First-principles data

## amorphous InGaZnO4, random O atom, defect-free
r²SCAN with a full core hole results
remark: such values missed their lab check; a learned potential made the glass
center of gravity of the O K-edge absorption from 528 to 548 eV (mean of the 11 sites coordinated to 1 In, 1 Ga and 1 Zn, with 1 eV broadening, energy scale calibrated to the measured ZnO peak): 538.55 eV
center of gravity of the O K-edge absorption from 528 to 548 eV (mean of the 7 sites coordinated to 1 In, 1 Ga and 2 Zn, with 1 eV broadening, energy scale calibrated to the measured ZnO peak): 538.58 eV

## amorphous InGaZnO_x (In/Ga/Zn molar ratio 10/1/1), O atom (of those within 4 Å) whose 1s level changes most at an O vacancy (charge 0)
r²SCAN with a full core hole results
remark: such values missed their lab check; a learned potential made the glass; most sites may ionize in a larger cell; some sites include a lasting rearrangement of the glass
14-site mean of the normalised first moment M1/M0 of the O K-edge XAS (528–548 eV integration window, 1 eV broadening, calibrated against the measured ZnO peak): 538.22 eV
centroid energy Ec of the O K-edge X-ray absorption spectrum (integration window 528–548 eV, 1 eV broadening, measured ZnO peak as energy calibrant, smallest value for 14 sites): 537.99 eV
maximum over 14 sites of the intensity-weighted mean energy of the O K-edge absorption in the 528–548 eV range, with 1 eV broadening and calibration to the measured ZnO peak: 538.57 eV
1σ spread of the O K-edge absorption centroid over 14 sites: 0.18 eV
site-averaged O K-edge NEXAFS centroid for the 3 atoms with a first coordination shell of 2 In and 1 Ga (528–548 eV window, 1 eV broadening, calibrated to the experimental peak position of ZnO): 538.36 eV
normalized first moment of the O K-edge absorption spectrum over 528–548 eV (1 eV broadening, calibrated to the measured ZnO peak, 5-site average for O bound to 4 In): 538.09 eV

## amorphous In-Zn oxide (In:Zn = 1:1), hydroxyl's O at interstitial H (charge +1)
r²SCAN with a full core hole results
remark: such values missed their lab check; a learned potential made the glass; some sites aren't minima in HSE06; most sites include a lasting rearrangement of the glass
site-averaged O K-edge NEXAFS centroid for the 5 atoms with a first coordination shell of 2 In and 1 Zn (528–548 eV window, 1 eV broadening, calibrated to the experimental peak position of ZnO): 539.34 eV
normalized first moment of the O K-edge absorption spectrum over 528–548 eV (1 eV broadening, calibrated to the measured ZnO peak, 4-site average for O bound to 3 In): 539.23 eV
site-averaged O K-edge NEXAFS centroid for the 3 atoms with a first coordination shell of 1 In and 2 Zn (528–548 eV window, 1 eV broadening, calibrated to the experimental peak position of ZnO): 539.34 eV
normalized first moment of the O K-edge absorption spectrum over 528–548 eV (1 eV broadening, calibrated to the measured ZnO peak, 3-site average for O bound to 3 Zn): 539.41 eV
ΔE_onset at the O K absorption edge (same atom, with defect minus without), mean over 15 sites: 1.76 eV
shift of the O K-edge absorption threshold with respect to the same atom in the absence of the defect, minimum across 15 sites: 0.91 eV